Gallium at the aluminum position (GaAl) in Y3AlN (yttrium aluminum nitride) (space group Pm-3m, No. 221) (1-in-7 replacement) was studied in HSE06, where its density of states within about 0.4 eV of the Fermi energy equals 0.343 states/eV per atom.
Within r2SCAN, the (100) surface of Sr-Mg-Bi compound Sr2MgBi2 (space group Cmc21, No. 36) (4.9 Å thick film) is found to have a CBM depth below vacuum of 3.21 eV.
Within EAM (force field), the Pt-Ag compound Pt7Ag6 (space group R-3m, No. 166) is found to have an elastic stiffness coefficient c44 of 27.49 GPa, a ν (Hill average) of 0.400, a speed of sound (longitudinal, polycrystalline) of 3.542 km/s, an isotropic aggregate VS of 1.444 km/s and a θD from the mean sound velocity of 192.6 K.
Within PBEsol, the neutral hydrogen interstitial (H_i) in CuGa5O8 (copper gallium oxide) (space group F-43m, No. 216) (28-atom supercell) is found to have a density of states within about 0.4 eV of the Fermi energy of 0.058 states/eV per atom, a cell spin magnetic moment of 0.000 Bohr magnetons and a maximum spin magnetic moment on a single atom of 0.000 Bohr magnetons.
A neutral gallium vacancy (VGa) in Ba-Ga-Bi compound Ba2GaBi5 (space group I4mm, No. 107) (32-atom supercell) was studied in mBEEF, where its density of states within about 0.4 eV of the Fermi energy equals 0.518 states/eV per atom.
Cobalt at the aluminum position (CoAl) in chalcopyrite silver aluminum telluride (1-in-8 replacement) was studied in HSE06, where its cell spin magnetic moment equals 2 Bohr magnetons and its maximum spin magnetic moment on a single atom equals 2.367 Bohr magnetons.
Pd10CdNi (space group C2/m) was studied in r2SCAN, where its net magnetic moment μ equals 0.30 μB per atom.
Al3GaAs2P2 (space group Pm, No. 6) was studied in PET-OMAD-S+D3(BJ) (machine-learned potential), where its formation enthalpy equals -0.40 eV per atom.
Within r2SCAN+rVV10, the (001) surface of Co-Pd-Ni compound CoPd2Ni5 (space group Immm, No. 71) (15.0 Å thick film) is found to have a net magnetic moment μ of 0.79 μB per atom.
Ga4Zn2Se5S3 (space group Pm, No. 6) was studied in rev-vdW-DF2, where its volume per atom equals 22.4 Å3/atom.
Within r2SCAN, neutral antisite gallium on the zinc sublattice (GaZn) in Ir-Zn-Ga compound Ir2ZnGa (space group P4/mmm, No. 123) (32-atom supercell) is found to have a density of states within about 0.4 eV of the Fermi energy of 0.224 states/eV per atom.
Within r2SCAN+rVV10, the (100) surface of Mn-Cu-Zn compound MnCu2Zn6 (space group C2/m, No. 12) (10.5 Å thick film) (remark: not the ground state) is found to have a net magnetic moment μ of 0.42 μB per atom.